First-principles data

Pd₁₅InBi₄ in P4/mmm, No. 123, (113) slab | DFT (r2SCAN) | surface energy: 1.08 J/m2